Computed values

Formula & Symmetry & Case & Method & Remark & Result \\
\hline
Ba$_2$Pt & R$\bar{3}$m & - & LDA (VWN) & - & density of states within about 0.2 eV of the Fermi level 0.546 states/eV per atom; mean Fermi velocity 4.367 10⁵ m/s \\
Ca$_6$ZrSe$_8$ & Fm$\bar{3}$m & (111) plane strained biaxially by -1.2% & HISS & - & calculated smallest direct gap 2.865 eV \\
CrCu$_5$ & Cmmm & - & r²SCAN & not the ground state & density of states within about 0.2 eV of the Fermi level 0.401 states/eV per atom; spin polarisation near the Fermi level -6.34 %; shear modulus (Hill average) 53.27 GPa; Young's modulus (Hill average) 142.1 GPa; largest spin moment on one atom 3.549 μB; Poisson's ratio (Hill average) 0.334 \\
Ta3AuZn2 & P4/mmm & on the lattice of Ta3CuZn2 & r²SCAN & without LO-TO splitting & top optical phonon 261 cm⁻¹ \\
V$_5$Mo & Cmmm & - & HSE06 & - & density of states within about 0.2 eV of the Fermi level 1.013 states/eV per atom \\
TlLiCa3O4 & Cm & - & r2SCAN+D4 & - & hole mass (harmonic mean over directions) 1.691 m_e \\
WN$_2$ & P$\bar{6}$m2 & (10$\bar{1}$0) plane strained biaxially by +1.2% & WC & - & calculated band gap 0.95 eV \\
MgCd$_2$ZnTe$_4$ & R3m & - & GAM & - & elastic Debye temperature 172.6 K \\